Formula	Symmetry	Case	Method	Result	experiment
hexagonal close-packed elemental thallium	-	substitutional Sn atom (Sn$_{Tl}$), (0001)-oriented, in-plane biaxial strain of -1%, 1 of 36 sites doped	DFT (PBE)	lattice constant a 3.581 Å; lattice constant c 5.620 Å; mean distance from the doped site to its 12 nearest neighbours 3.502 Å; change in volume per atom -0.255 %	-
HfSn$_2$SiO$_8$	Cmm2, No. 35	-	DFT (PBEsol)	lattice constant a 6.555 Å; lattice constant b 6.570 Å; lattice constant c 6.173 Å	-
elemental chromium (Cr)	-	(111) slab, thickness: approx. 7 Å	DFT (PBEsol)	lattice constant a 3.981 Å; mean distance to the nearest neighbour 2.287 Å; height between the outermost atoms 6.025 Å	-
YSc$_2$InN$_4$	P4mm, No. 99	-	DFT (PBE)	lattice constant a 3.304 Å; lattice constant c 9.395 Å	-
common salt (NaCl)	-	(001) slab, thickness: approx. 14 Å	DFT (PBEsol)	lattice constant a 3.967 Å; mean distance to the nearest neighbour 2.782 Å; height between the outermost atoms 11.28 Å	-
K2SbNbO6	Pmm2	Sr substituting for K, 1 in 8	DFT (r2SCAN)	lattice constant a 4.001 Å; lattice constant b 8.002 Å; lattice constant c 4.034 Å; mean distance from the doped site to its 12 nearest neighbours 2.777 Å; change in volume per atom 2.117 %	-
layered lithium cobaltate	-	-	DFT (PBE)	lattice constant a 2.848 Å; lattice constant c 14.01 Å	a = 2.814, c = 14.052 Å (α-NaFeO2 type)
In$_4$TeSe$_2$S	P3m1, No. 156	-	PBE+D3(BJ)	lattice constant a 4.060 Å; lattice constant c 16.69 Å	-
ordered W$_{0.5}$Mo$_{0.5}$Si$_2$	P2, No. 3	-	DFT (PBEsol)	lattice constant a 4.579 Å; lattice constant b 6.587 Å; lattice constant c 7.926 Å	-
Ta2Nb3C5	R-3m	W substituting for Ta, 1 in 8	DFT (r2SCAN)	lattice constant a 3.160 Å; lattice constant c 38.70 Å; mean distance from the doped site to its 6 nearest neighbours 2.219 Å; change in volume per atom -0.356 %	-
CdZnSeTe	R3m	Sb substituting for Zn, 1 in 7	DFT (r2SCAN)	lattice constant a 4.364 Å; lattice constant c 21.58 Å; mean distance from the doped site to its 4 nearest neighbours 2.983 Å; change in volume per atom 3.344 %	-
Ti$_6$C$_5$N	P$\bar{3}$m1, No. 164	substitutional Hf impurity at the Ti site (Hf$_{Ti}$) (site 3 of 3), 16.7% Hf substitution	DFT (r2SCAN)	lattice constant a 3.095 Å; lattice constant c 15.12 Å; mean distance from the doped site to its 6 nearest neighbours 2.258 Å; change in volume per atom 3.913 %	-